Sc$_3$S$_4$ (#220) by MACE-MPA-0 (machine-learned potential) (remark: without LO-TO splitting) → top zone-centre optical mode 293 cm-1
C4H14F2CoN2O6 (P21/c) by HSE06 → magnetic moment 0.10 μB per atom
HfZr$_2$PtSe$_8$ (#10) by r2SCAN+D3(BJ) → orientationally averaged effective hole mass (harmonic average) 0.320 m₀
Ag$_6$SnSO$_8$ (#141), biaxially strained by +1% in the (110) plane by MACE-MPA-0 (machine-learned potential) → elastic strain energy 0.720 meV per atom, avg. in-plane stress (+ = tension) 0.741 GPa
In7GaP2As6 (Pmm2), +2% biaxial strain in the (001) plane, other dimensions held by B3LYP → theoretical min. direct gap 0.525 eV
NaAlSiSe4 (I-4), on the lattice of AgAlSiSe4 by v2-sregTM → electron effective mass m* 0.72 m₀
Ta$_3$MoN$_2$ (#156), +3% biaxial strain parallel to (0001), zero out-of-plane strain by optB88-vdW → electronic density of states near the Fermi level (within about 0.2 eV) 0.561 states/eV per atom
GaB3N2As2 (P-6m2) by rev-vdW-DF2 → D$_{calc}$ 3.386 g/cm3, average nearest-neighbor distance 1.955 Å, cell length a 3.386 Å, length of lattice vector c 13.83 Å, Ga-site bond length averaged over the 5 nearest neighbours 2.526 Å